{"compound": "InYSe2", "space_group": "R3m", "system": "neutral interstitial oxygen, supercell of 28 atoms", "method": "DD-r2SCANH", "theoretical widest band gap in the vicinity of the Fermi level [eV]": 1.624, "theoretical HOMO-LUMO gap [eV]": 1.624}
{"compound": "β-lead(IV) oxide", "space_group": "P4_2/mnm", "system": "sulfur-on-oxygen substitution, sublattice concentration 1/16", "method": "hybrid DFT (HSE06)", "theoretical widest band gap in the vicinity of the Fermi level [eV]": 0.354, "theoretical HOMO-LUMO gap [eV]": 0.354, "experimental value": "undoped PbO2 (β, P42/mnm): optical gap = 1.7 eV"}